PBEsol predicts that ordered Sn0.5Ge0.5O2 (P2/c) (biaxially strained by -3.6% in the (100) plane, cell otherwise fixed) has an energy relative to the unstrained cell of 43.39 meV/atom and a mean in-plane stress, positive in tension of -19.76 GPa. PBEsol gives InGa2N3 (Cm) (uniaxial strain ε = -1% along [010]) an energy relative to the unstrained cell of 0.932 meV/atom and a uniaxial stress, positive in tension of -2.281 GPa. bond-order (force field) gives cubic GaAs (+2% axial strain along [111] at fixed cross-section) an energy relative to the unstrained cell of 3.863 meV/atom and a uniaxial stress, positive in tension of 2.694 GPa. PET-MAD-S 1.6 (machine-learned potential) gives zircon-type ZrSiO4 (uniaxial strain ε = -3% along [110]) an energy relative to the unstrained cell of 4.647 meV/atom and a uniaxial stress, positive in tension of -4.551 GPa. PET-OMat-S (machine-learned potential) gives Sr3HfMn2O9 (P4mm) (-0.75% (001) biaxial strain) (remark: doubtful) an energy relative to the unstrained cell of 1.379 meV/atom and a mean in-plane stress, positive in tension of -2.364 GPa. MACE-MPA-0 (machine-learned potential) gives NaBiH6 (R-3) (+0.75% (0001) biaxial strain) an energy relative to the unstrained cell of 0.080 meV/atom and a mean in-plane stress, positive in tension of 0.120 GPa. PET-OMat-S (machine-learned potential) gives HfTi2O6 (C2) (sheared by +3% between the [010] and [100] axes) an energy relative to the unstrained cell of 1.012 meV/atom and a shear stress of 0.499 GPa. PET-OMat-S (machine-learned potential) gives Ruddlesden-Popper Sr2ZrO4 (I4/mmm) (-3% (001) biaxial strain) an energy relative to the unstrained cell of 23.80 meV/atom and a mean in-plane stress, positive in tension of -8.585 GPa. PBE predicts that CuAu-ordered Al0.5Ga0.5As (-3% (110) biaxial strain) has an energy relative to the unstrained cell of 15.18 meV/atom and a mean in-plane stress, positive in tension of -3.513 GPa. PET-MAD-S 1.6 (machine-learned potential) gives BeY3PS4 (P-43m) (biaxially strained by -4.5% in the (001) plane, cell otherwise fixed) an energy relative to the unstrained cell of 53.60 meV/atom and a mean in-plane stress, positive in tension of -9.259 GPa. PBEsol gives PbSb2O6-type CaSb2O6 (uniaxial strain ε = +2.25% along [1-100]) an energy relative to the unstrained cell of 3.676 meV/atom and a uniaxial stress, positive in tension of 4.038 GPa. PET-OMAD-S (machine-learned potential) predicts that wurtzite AlP (uniaxial strain ε = -2% along [1-100]) has an energy relative to the unstrained cell of 2.854 meV/atom and a uniaxial stress, positive in tension of -2.243 GPa. SevenNet-0 (machine-learned potential) gives MnPtNi2 (Pmm2) (+2% biaxial strain in the (001) plane, other dimensions held) (remark: doubtful: this method may have relaxed the cell to another structure than the given one) an energy relative to the unstrained cell of 9.595 meV/atom and a mean in-plane stress, positive in tension of 6.365 GPa. CHGNet 0.3.0 (machine-learned potential) predicts that Ti5NbN6 (C2/m) (+3% biaxial strain in the (001) plane, other dimensions held) has an energy relative to the unstrained cell of 28.58 meV/atom and a mean in-plane stress, positive in tension of 14.49 GPa. MACE-MPA-0 (machine-learned potential) gives Ta4Mo2RuCo (R-3m) (+2% (0001) biaxial strain) an energy relative to the unstrained cell of 16.28 meV/atom and a mean in-plane stress, positive in tension of 7.989 GPa. MACE-MPA-0 (machine-learned potential) gives Bi2RuFeO6 (R3) (+1.6% biaxial strain in the (0001) plane, other dimensions held) an energy relative to the unstrained cell of -0.454 meV/atom and a mean in-plane stress, positive in tension of 2.128 GPa. SevenNet-l3i5 (machine-learned potential) gives RuIr2NbO8 (Imm2) (sheared by +3% between the [100] and [010] axes) an energy relative to the unstrained cell of 0.621 meV/atom and a shear stress of 0.613 GPa. vdW-DF-C09 predicts that ZrPtS4 (P2/m) (uniaxial strain ε = -1.5% along [010]) (remark: doubtful: it includes the strain energy of another functional's geometry) has an energy relative to the unstrained cell of 1.809 meV/atom. PET-OMat-S (machine-learned potential) gives CoNiSi2 (Pmc2_1) (biaxially strained by -2.4% in the (001) plane, cell otherwise fixed) an energy relative to the unstrained cell of 17.72 meV/atom and a mean in-plane stress, positive in tension of -10.49 GPa. PET-OMAD-S (machine-learned potential) predicts that Pb10S9Se (C2/m) (+4.5% uniaxial strain along [001], other dimensions held) has an energy relative to the unstrained cell of 12.68 meV/atom and a uniaxial stress, positive in tension of 3.047 GPa. PET-OMat-S (machine-learned potential) predicts that ZrTi2CrC4 (C2/m) (-0.5% (001) biaxial strain) has an energy relative to the unstrained cell of 0.806 meV/atom and a mean in-plane stress, positive in tension of -2.451 GPa. PET-OMat-S (machine-learned potential) predicts that SnSi5C6 (P3m1) (+0.75% biaxial strain in the (0001) plane) has an energy relative to the unstrained cell of 1.837 meV/atom and a mean in-plane stress, positive in tension of 3.407 GPa. PET-MAD-S 1.6 (machine-learned potential) gives Ti3VC2N2 (R3m) (biaxially strained by -4.5% in the (0001) plane, cell otherwise fixed) an energy relative to the unstrained cell of 79.71 meV/atom and a mean in-plane stress, positive in tension of -32.52 GPa. r2SCAN predicts that an atomically thin sheet of SnO (uniaxial strain εxx = +1%, x ∥ shortest lattice vector) has an energy relative to the unstrained cell of -0.033 meV/atom and a uniaxial stress, positive in tension of 0.009 N/m. PET-OMat-S (machine-learned potential) gives MoGeSi (I4mm) (+0.75% (001) biaxial strain) an energy relative to the unstrained cell of 1.998 meV/atom and a mean in-plane stress, positive in tension of 2.938 GPa. PBEsol predicts that InAl5Sb6 (C222) (uniaxial strain ε = +1.2% along [100]) has an energy relative to the unstrained cell of 0.674 meV/atom and a uniaxial stress, positive in tension of 0.615 GPa. PBEsol+D3 predicts that In5AlN6 (P3m1) (biaxially strained by +1.5% in the (0001) plane, cell otherwise fixed) has an energy relative to the unstrained cell of 6.384 meV/atom and a mean in-plane stress, positive in tension of 4.426 GPa. MACE-MPA-0 (machine-learned potential) gives TaNbSe5 (Cm) (uniaxial strain ε = +3% along [001]) an energy relative to the unstrained cell of 1.191 meV/atom and a uniaxial stress, positive in tension of 0.339 GPa. PET-OMat-S (machine-learned potential) gives Ru3PtRh2 (P3m1) (biaxially strained by -3% in the (0001) plane, cell otherwise fixed) an energy relative to the unstrained cell of 54.90 meV/atom and a mean in-plane stress, positive in tension of -22.72 GPa. PBEsol+D3(BJ) predicts that Na8InHg3Pb4 (P-6m2) (biaxially strained by +3% in the (0001) plane, cell otherwise fixed) (remark: doubtful: it includes the strain energy of another functional's geometry) has an energy relative to the unstrained cell of 42.26 meV/atom. Stillinger-Weber (force field) gives HgZnTe2 (P3m1) (+1.5% uniaxial strain along [0001], other dimensions held) an energy relative to the unstrained cell of 1.486 meV/atom and a uniaxial stress, positive in tension of 1.028 GPa. PBE predicts that monoclinic LiYO2 (-2.4% (001) biaxial strain) has an energy relative to the unstrained cell of 7.901 meV/atom and a mean in-plane stress, positive in tension of -3.752 GPa.